First-principles data

When LaAgPb (space group P63mc, #186) is calculated with r²SCAN, the atomic volume is 28 Å³ per atom. We ran GGA-PBEsol on Fe3Pd3Mn2 (space group Pmmm, #47) (remark: not the ground state) and found that its magnetic moment per atom is 2.1 μB/atom. We ran HSE on ordered ScP0.5Sb0.5 (space group P63/mmc, #194) and found that its K_0 is 86 GPa. When Cu2HgSnSSe3 (space group Cm, #8) (-1.5% uniaxial strain along [001], other dimensions held) is calculated with r2SCANh, the theoretical band gap is 0.4 eV. We ran vdW-DF-cx on Ti3AlTe6 (space group R-3, #148) and found that its density of states within about 0.2 eV of the Fermi energy is 0.873 states/eV per atom. When BAl5N5Sb (space group P3m1) is calculated with rev-vdW-DF2, the ΔE_f is -1.0 eV per atom. When Pt2PdFe9 (space group P4/mmm, #123) (-1.5% uniaxial strain along [001]) is calculated with PBEsol+SOC, the theoretical band gap is 0.0 eV. When Ag5Au3 (space group Amm2) is calculated with PET-OMat-S (machine-learned potential) (remark: without LO-TO splitting), the highest phonon wavenumber at q = 0 (without LO–TO splitting) is 153 cm-1.